- SrPd4In6 in I-42m: r²SCAN absorption of a small sphere in water (400 to 700 nm) 16 μm²/μm³, absorption of a small sphere in water (700 to 1350 nm) 5.2 μm²/μm³
- ScPt6Al in P4/mmm: r²SCAN absorption of a small sphere in water (400 to 700 nm) 9.1 μm²/μm³, absorption of a small sphere in water (700 to 1350 nm) 4.2 μm²/μm³
- Y3AgAl8 in R3m, rhombohedral: r²SCAN colour CIELAB (L*) 83, colour CIELAB (a*) -1, colour CIELAB (b*) 3, colour CIELAB (C*) 3
- RaSi6N8 in Imm2: r²SCAN hole mass (along a) 1.3 m_e, hole mass (along b) 1.7 m_e, hole mass (along c) 4.7 m_e